Calculations on rock-salt cerium monotelluride with hybrid DFT (HSE06) yield a calculated band gap of 0.0 eV. With r²SCAN+U, we obtain for Ca2ScWO6 in P21/c a calculated band gap of 1.0 eV. With hybrid DFT (HSE06), we obtain for Rb2AuSb in #63 a calculated band gap of 1.7 eV. With r²SCAN+U, we obtain for Rb2FeF5 in #62 a calculated band gap of 3.9 eV.